First-principles data

We ran r²SCAN on monoclinic Zn2Ru2O5 (C2/m) and found that its largest atomic magnetic moment is 0.77 μ_B, its net magnetization is 0.00 T and its min(E_non-FM) − EFM is -6 meV per magnetic atom.
When monoclinic FeTiAsSe2 (P2_1/m) is calculated with r²SCAN+rVV10 (remark: the magnetic order is undecided), the total magnetic moment per atom is 0.5 Bohr magnetons per atom.
When hexagonal Nb4VN5 (P6_3/mmc) is calculated with r²SCAN, the modulus of rigidity is 210 GPa and the Young's modulus of elasticity is 517 GPa.
We ran r²SCAN+rVV10 on rhombohedral Al4Si2C5 (R-3m) and found that its bulk modulus K is 188 GPa.
When trigonal CaHg2Cl6 (P-31m) is calculated with HSE06, the calculated minimum direct band gap is 3.92 eV and the calculated band gap in the presence of spin-orbit coupling is 3.45 eV.
When monoclinic Cu15Fe3Sc16AlTiO38N (Cm) is calculated with r²SCAN+U, the ΔEf is -2.6 eV/atom.
We ran r²SCAN+DMFT at 600 K, paramagnetic on orthorhombic RuReO4 (Pnc2) (double counting: following, bands: r2scan, kelvin: 600) and found that its band gap of the paramagnetic state from DMFT is 0.0 eV, its mass enhancement m*/m from DFT+DMFT is 1.00, its largest long-lived local moment of the paramagnet along a single axis from dynamical mean-field theory is 0.00 μ_B and its largest equal-time local moment along one axis in DMFT is 1.33 μ_B.
We ran AFQMC on cohesion (against r²SCAN+rVV10) on tetragonal Cu2CdSiS4 (I-42m) and found that its AFQMC correction to E_coh is -0.15 eV/atom.
When orthorhombic SrPb2SnTeSe2S (Pmmm) is calculated with r²SCAN+rVV10, the volumetric mass density is 6.55 g/cm3, the cohesion energy is 3.75 eV/atom and the total density of states (TDOS) at EF is 0.006 per eV per atom.
We ran r²SCAN on the (110) surface of MoMnC (Pmn21) and found that its surface energy σ is 2.3 J/m^2.
We ran r²SCAN on tetragonal La2PdGe2 (I4_1md) and found that its largest atomic magnetic moment is 0.10 μ_B, its net magnetization is 0.02 T, its abs((N_↑ − N_↓)/(N_↑ + N_↓)) at EF is 14 % and its min(E_non-FM) − EFM is 20 meV per magnetic atom.
We ran r²SCAN+rVV10 on tetragonal BiAlO4 (I4_1md) and found that its mean atomic volume is 11 Å³/atom.